Computed values

CoNiAl6 in Pmc2_1, #26 by r2SCAN meta-GGA -> shear modulus of elasticity 66 GPa, E 168 GPa
EuNiAl4Si2 in P4/mmm by r2SCAN meta-GGA -> shear modulus of elasticity 62 GPa, E 153 GPa
Mn3CuSi4 in R3 by r2SCAN meta-GGA -> shear modulus of elasticity 112 GPa, E 281 GPa
NiZnSb in P4/nmm, #129, NSP calculation by r2SCAN meta-GGA -> shear modulus of elasticity 49 GPa, E 128 GPa
CsAg5Te3 in P4_2/mnm, #136 by r2SCAN+rVV10 -> shear modulus of elasticity 14 GPa, E 36 GPa
KBaOs2O6 in Fm-3m, #225 by r2SCAN meta-GGA -> shear modulus of elasticity 103 GPa, E 265 GPa
Th2ReOs3 in Cmcm, #63 by r2SCAN meta-GGA -> shear modulus of elasticity 50 GPa
YRh6SnB2 in Fm-3m, #225 by r2SCAN meta-GGA -> shear modulus of elasticity 84 GPa, E 221 GPa
YScSe3 in Pnma by r2SCAN meta-GGA -> shear modulus of elasticity 32 GPa, E 84 GPa
HfTa2Ru2B2 in Cmmm by r2SCAN meta-GGA -> shear modulus of elasticity 138 GPa, E 353 GPa
Tb4Ni5Ga3 in Pm by DFT (PBE) -> shear modulus of elasticity 24.2 GPa, E 67 GPa
Sc6ZnGaO2 in Fm-3m, #225 by r2SCAN meta-GGA -> shear modulus of elasticity 81 GPa, E 195 GPa
Ca2Ag2Pb in Immm, #71 by r2SCAN meta-GGA -> shear modulus of elasticity 18 GPa, E 49 GPa
Rh3Sn in I4/mmm, #139 by r2SCAN meta-GGA -> shear modulus of elasticity 98 GPa, E 256 GPa
MnTiO4 in Cmmm by r2SCAN+U -> shear modulus of elasticity 124 GPa, E 318 GPa
Mg2AlTaO6 in R3, #146 by r2SCAN meta-GGA -> shear modulus of elasticity 98 GPa, E 248 GPa
Pd3Sn7Sb2 in P3m1, #156, NSP calculation by r2SCAN meta-GGA -> shear modulus of elasticity 23 GPa, E 62 GPa
CeZrF7 in P2_1, #4 by r2SCAN+U -> shear modulus of elasticity 24.1 GPa, E 62 GPa
MgFeS2 in R-3m, #166 by r2SCAN meta-GGA -> shear modulus of elasticity 52 GPa, E 131 GPa
Rb3(CO3)F in R-3c, #167 by r2SCAN+rVV10 -> shear modulus of elasticity 14 GPa, E 36 GPa
GdWB2 in C2/m, #12 by r2SCAN meta-GGA -> shear modulus of elasticity 130 GPa, E 309 GPa
GdCo2Ni2B4 in P4_2mc, #105 by r2SCAN meta-GGA -> shear modulus of elasticity 85 GPa, E 227 GPa
Li5In2Te in P3m1 by r2SCAN+rVV10 -> shear modulus of elasticity 17.9 GPa, E 45 GPa
Ti2Fe4GaAs in P4/mmm by r2SCAN meta-GGA -> shear modulus of elasticity 140 GPa, E 348 GPa